Simulation summary

1. VZr₂Se₆ in R3̄: rVV10 lowest optical phonon at the zone centre (negative if imaginary) 66.63 cm⁻¹
2. Ir₃Co₅Ti₈ in I4/mmm: HSE06 calculated band gap 0.00 eV
3. Hf₃B₂Bi in P6₃/mmc, neutral N in an interstitial position (Nᵢ), 36-atom host supercell: PBEsol density of states within about 0.4 eV of the Fermi level 0.387 states/eV per atom
4. Cd₄GeSe₆ in Cc: HSE06 calculated widest gap near the Fermi level 1.688 eV, calculated gap between filled and empty levels 1.688 eV [experiment: band gap = 1.77 eV (single crystal, direct, photocurrent quantum yield spectra)]
5. ZnCu₃Ca₂ in Fmmm: r2SCAN density of states within about 0.4 eV of the Fermi level 0.432 states/eV per atom
6. TaCrN in P31m, (10-10) surface, 4.4 Å film: HSE06 work function 3.60 eV
7. Zr₅Sc₃N₈ in R3̄m, As replacing N (AsN) (next to 3 Sc and 3 Zr), 1 of 16 replaced: r2SCAN density of states within about 0.4 eV of the Fermi level 0.269 states/eV per atom
8. CuBa₂LiP₂ in P6̄m2, (112̄0) surface plane, d_slab = 6.4 Å: r2SCAN ionization potential 2.90 eV
9. CoPd₂K₂S₄ in Fmmm, (110) surface plane, d_slab = 7.9 Å: r2SCAN surface energy 0.77 J/m²
10. ErNaCs₂F₆ in I4/mmm, K replacing Cs (KCs), 1 of 6 replaced: PBEsol (remark: not the ground state) lattice constant a 6.333 Å, lattice constant c 8.958 Å, mean distance from the doped site to its 12 nearest neighbours 3.127 Å, change in volume per atom -1.200 %
11. ZnMg₂O₃ in Ama2: HSE06 calculated widest gap near the Fermi level 3.665 eV, calculated gap between filled and empty levels 3.665 eV
12. MoTa₈ in I4/mmm, (100) surface plane, d_slab = 14.7 Å: HSE06 (remark: doubtful: it includes the strain energy of another functional's geometry) surface energy 2.57 J/m²
13. Sb₂SSe₂ in R3m, 2D slab, 2 monolayers: HSE03 (remark: doubtful) electron affinity 5.45 eV
14. ordered GaP₀.₅As₀.₅, film, in (010) orientation,, film thickness ca. 14 Å, Miller–Bravais indices {11-20} in the hexagonal parent, N substitution at the outermost As positions: r2SCAN ionization potential 4.58 eV
15. Bi₃Ba in Pm3̄m, (111) surface plane, d_slab = 5.8 Å: PET-OMat-S (machine-learned potential) surface energy 0.24 J/m²
16. Ti₆CO₂ in Pnnm, (001) surface plane, d_slab = 17.8 Å: HSE06 calculated band gap 0.00 eV
17. BaGeP₂ in I4̄2d, (110) surface plane, d_slab = 10.2 Å: HSE06 electron affinity 2.71 eV
18. Cu₃Pt in Pm3̄m, Ag replacing Pt (AgPt), 1 of 8 replaced: SG4 substitution energy 0.61 eV
19. WV₂HfO₁₀ in P4, Si replacing vanadium (Si_V), 1 of 4 replaced: mTASK (remark: doubtful: the run may have ended in a false, metastable or unconverged electronic or spin state) net spin moment of the cell 0.111 μB, largest spin moment on one atom 0.077 μB
20. AlNbO4 in P2/c, (001) surface, 4.9 Å film: HSE06 calculated band gap 4.18 eV
21. melilite-type MgEu₂Si₂O₇, La replacing Eu (LaEu), 1 of 8 replaced: r2SCAN density of states within about 0.4 eV of the Fermi level 0.258 states/eV per atom, spin polarisation near the Fermi level 22.70 %, net spin moment of the cell 49.52 μB, largest spin moment on one atom 6.862 μB
22. Cd₂KF₅ in Immm: HISS calculated band gap 6.53 eV
23. GdSi (gadolinium monosilicide) in Pnma, (010) surface plane, d_slab = 3.8 Å: PBEsol+U density of states within about 0.2 eV of the Fermi level 0.725 states/eV per atom, spin polarisation near the Fermi level 28.05 %, largest spin moment on one atom 6.945 μB
24. InZn₂Sc₃ in P4/mmm, (101) surface plane, d_slab = 9.5 Å: TM work function 3.67 eV
25. Cs4BeAsP in R3m: LDA bulk modulus 17 GPa
26. Ni₄TaP₂ in P4₂/mnm, neutral Ni monovacancy (VNi), 28-atom supercell, elemental reference states: r2SCAN formation energy 0.74 eV
27. ZnLaAsN in P6₃mc, (112̄0) surface plane, d_slab = 6.0 Å: HSE06 calculated band gap 0.00 eV
28. Mn₆Ge₂P in P6̄2m, (101̄0) surface plane, d_slab = 10.9 Å: r2SCAN+rVV10 work function 4.34 eV
29. HfMoN2 in P-6m2, neutral B interstitial, 32-atom cell, from the pure elements: r2SCAN formation energy 1.07 eV
30. ScFeIrRh in F-43m, (110) surface, 6.5 Å film: BEEF-vdW (remark: doubtful: it includes the strain energy of another functional's geometry) surface energy 1.70 J/m²
31. AuK₂Cs₃As₂ in R3̄m: N12 calculated band gap 0.66 eV
32. BiAu₇ in Fm3̄m, Sn replacing Bi (SnBi), 1 of 4 replaced: PET-OMAD-S (machine-learned potential) substitution energy -0.72 eV